| formula | space group | theory | lowest Γ-point phonon frequency excluding acoustic modes (imaginary reported as negative) [cm^-1] |
|---|---|---|---|
| YZrNi4Al2 | P-6m2 | HSE06 | 99.66 |